Calculated properties

Compound  Case  Theory  Remark  Result
OH-covered a-HfO2 (6.7 per nm²)  one impact of a neutral 25 eV Ar atom, at normal incidence, lateral offsets 1.81 Å from H (0.8 Å down from the top) and 1.95 Å from O (1.2 Å down from the top), surface at 0 K  r²SCAN molecular dynamics  the total energy wasn't well conserved; one trajectory, not a mean; a learned potential made the glass  kinetic energy of the atoms that stay (at the run's end, after 241 fs) 7.09 eV; gain in potential energy (at the run's end, after 241 fs) 5.77 eV; energy carried off by the damping that stands for the surrounding solid (at the run's end, after 241 fs) 1.99 eV
clean (110) surface of molybdenum  one impact of a neutral 50 eV Ar atom, angle to normal: 75°, impact parameters: 1.79 Å and 1.24 Å (two top-layer Mo atoms), slab temperature: 0 K  r²SCAN molecular dynamics  the error in the total energy is over a tenth of the energy lost; one trajectory, not a mean  kinetic energy of the atoms that stay (at the run's end, after 223 fs) 0.46 eV; gain in potential energy (at the run's end, after 223 fs) 0.31 eV; energy carried off by the damping that stands for the surrounding solid (at the run's end, after 223 fs) 0.30 eV
1L-WSe2  one impact of a neutral 25 eV Ar atom, normal incidence, impact line 1.12 Å from a top Se atom and 1.16 Å from a W atom 1.7 Å below the top, slab at 0 K  r²SCAN molecular dynamics  one trajectory, not a mean  kinetic energy of the atoms that stay (at the run's end, after 495 fs) 7.41 eV; gain in potential energy (at the run's end, after 495 fs) 8.61 eV; energy carried off by the damping that stands for the surrounding solid (at the run's end, after 495 fs) 2.68 eV
rearranged form of amorphous Si3N4 with F and NH  one impact of a neutral 5 eV O atom, incident along the normal, aimed at a point 0.1 Å from the highest Si atom, on a line that passes 0.69 Å from F 0.6 Å above the top and 0.10 Å from Si 0.8 Å below the top, slab at 0 K  r²SCAN molecular dynamics  the total energy wasn't well conserved; one trajectory, not a mean; a learned potential made the glass  kinetic energy of the atoms that stay (at the run's end, after 279 fs) 2.83 eV; gain in potential energy (at the run's end, after 279 fs) 0.15 eV; energy carried off by the damping that stands for the surrounding solid (at the run's end, after 279 fs) 2.11 eV
bare α-quartz SiO2(0001), closed by siloxane bridges  one impact of a neutral 25 eV Kr atom, incident along the normal, aimed at a point 0.1 Å from the highest Si atom, on a line that passes 1.57 Å from O at the top and 1.51 Å from O 0.1 Å below the top, slab at 0 K  r²SCAN molecular dynamics  one trajectory, not a mean  kinetic energy of the atoms that stay (at the run's end, after 547 fs) 2.56 eV; gain in potential energy (at the run's end, after 547 fs) 4.53 eV; energy carried off by the damping that stands for the surrounding solid (at the run's end, after 547 fs) 17.29 eV
Si0.5Ge0.5(100)-(2×1), with one H on each dimer atom  one impact of a neutral 25 eV Ar atom, incident along the normal, aimed at a point 0.1 Å from the highest Si atom, on a line that passes 0.50 Å from H 1.4 Å above the top and 0.10 Å from Si at the top, slab at 0 K  r²SCAN molecular dynamics  one trajectory, not a mean  kinetic energy of the atoms that stay (at the run's end, after 465 fs) 5.30 eV; gain in potential energy (at the run's end, after 465 fs) 11.43 eV; energy carried off by the damping that stands for the surrounding solid (at the run's end, after 465 fs) 7.37 eV